{"compound": "Ca4AsSeSCl", "space_group": "I-4m2, no. 119", "system": "uniaxial strain ε = +0.5% along [100]", "method": "PET-MAD-S 1.6 (machine-learned potential)", "strain energy per atom [meV per atom]": 0.225, "σ_uniaxial (tensile > 0) [GPa]": 0.540}
{"compound": "Ti3TaC2N2", "space_group": "I4/mmm, no. 139", "method": "PBEsol", "enthalpy of formation [eV atom⁻¹]": -1.38}
{"compound": "MnMgC2O6", "space_group": "R-3, no. 148", "system": "biaxially strained by -1.5% in the (10-10) plane, cell otherwise fixed", "method": "LDA", "total magnetic moment per atom [μB per atom]": 0.50}
{"compound": "MoTa2N3", "space_group": "R32, no. 155", "system": "uniaxial strain ε = +2% along [0001]", "method": "PET-MAD-S 1.6 (machine-learned potential)", "minimum optical phonon frequency ω_min at the Γ point (imaginary modes negative) [1/cm]": 173.4}
{"compound": "Co3Ag2Cu", "space_group": "C2/m", "method": "PBEsol", "enthalpy of formation [eV atom⁻¹]": 0.29}
{"compound": "PtMgSrGe2", "space_group": "I-4m2, no. 119", "system": "+1.5% (001) biaxial strain", "method": "HSE06", "atomic volume [Å³ per atom]": 20.9}
{"compound": "CdBi2Te2Se2", "space_group": "C2", "method": "HSE06", "calculated band gap [eV]": 0.75}
{"compound": "Al4In2AsP3Sb2", "space_group": "C2, no. 5", "method": "r2SCAN+D4", "calculated minimum direct band gap [eV]": 0.930}
{"compound": "Hf2NbSiC4", "space_group": "P3m1, no. 156", "method": "r2SCAN", "calculated density [g/cm3]": 7.769, "mean distance to the closest neighbouring atom [Å]": 2.032, "unit-cell edge length a [Å]": 3.393, "c [Å]": 11.28, "mean bond length between the Hf site and its 4 nearest neighbours [Å]": 2.144}
{"compound": "Zr4PdAg", "space_group": "Cmmm", "system": "on the lattice of Zr4PdCu", "method": "HSE06", "calculated band gap [eV]": 0.00}
{"compound": "Na5H4Cl", "space_group": "Immm, no. 71", "method": "SevenNet-0 (machine-learned potential)", "bulk modulus K [GPa]": 22}
{"compound": "ordered AgAlSe0.5S1.5", "space_group": "C2, no. 5", "method": "HSE06", "atomic volume [Å³ per atom]": 22.2}
{"compound": "CoCu8", "space_group": "I4/mmm, no. 139", "method": "HSE06", "calculated band gap [eV]": 0.00}
{"compound": "RbInS2", "space_group": "I4/mcm", "method": "PET-OMAD-S (machine-learned potential)", "stiffness matrix element C44 [GPa]": 10.22, "isotropic Poisson ratio (VRH)": 0.251, "aggregate compressional wave velocity V_P [km s⁻¹]": 3.225, "polycrystalline transverse sound velocity [km s⁻¹]": 1.858, "Debye temperature derived from elastic moduli [K]": 205.6}
{"compound": "Lu3Sb2S", "space_group": "P-3m1, no. 164", "method": "r2SCAN", "calculated density [g/cm3]": 8.869, "mean distance to the closest neighbouring atom [Å]": 2.895, "unit-cell edge length a [Å]": 4.141, "c [Å]": 10.09, "mean bond length between the Lu site and its 6 nearest neighbours [Å]": 2.926}
{"compound": "A-type lanthanum oxide", "system": "uniaxial strain ε = +3% along [11-20]", "method": "PBEsol", "strain energy per atom [meV per atom]": 4.005, "σ_uniaxial (tensile > 0) [GPa]": 2.701}
{"compound": "CuAu", "space_group": "Pmmn, no. 59", "method": "PBEsol", "density of states within about 0.2 eV of the Fermi energy [states/eV per atom]": 0.271, "mean magnitude of the group velocity on the Fermi surface [10⁵ m/s]": 10.12, "G_VRH [GPa]": 30.73, "E_VRH [GPa]": 86.78, "isotropic Poisson ratio (VRH)": 0.412, "aggregate compressional wave velocity V_P [km s⁻¹]": 3.687, "expt.": "CuAu (fcc, Fm-3m): Young's modulus 102.97 GPa (polycrystal)"}
{"compound": "K2AcLaSe4", "space_group": "P2/m", "system": "on the lattice of K2AcLaS4", "method": "DD-r2SCANH", "calculated band gap [eV]": 3.57}
{"compound": "Si2Ge3C", "space_group": "Imm2, no. 44", "method": "HSE06", "G_VRH [GPa]": 78.77, "E_VRH [GPa]": 189.4, "isotropic Poisson ratio (VRH)": 0.202, "Vickers hardness (empirical model) [GPa]": 11.89, "aggregate compressional wave velocity V_P [km s⁻¹]": 6.893, "polycrystalline transverse sound velocity [km s⁻¹]": 4.212}
{"compound": "Lu4O", "space_group": "Pm-3m, no. 221", "method": "HSEsol", "density of states within about 0.2 eV of the Fermi energy [states/eV per atom]": 1.021}
{"compound": "PdCsO6I", "space_group": "P312, no. 149", "method": "SCAN", "calculated minimum direct band gap [eV]": 2.167}
{"compound": "Cd6S2TeSe3", "space_group": "Cm, no. 8", "method": "Stillinger-Weber (force field)", "polycrystalline transverse sound velocity [km s⁻¹]": 2.375, "Debye temperature derived from elastic moduli [K]": 259.8}
{"compound": "ReRh2", "space_group": "Immm", "method": "PBEsol", "enthalpy of formation [eV atom⁻¹]": -0.14}
{"compound": "MgHgZn3S3Te2", "space_group": "Cm", "method": "PBEsol", "directionally averaged hole effective mass (harmonic mean) [m₀]": 0.384, "G_VRH [GPa]": 21.32, "E_VRH [GPa]": 56.90, "isotropic Poisson ratio (VRH)": 0.335, "aggregate compressional wave velocity V_P [km s⁻¹]": 4.029}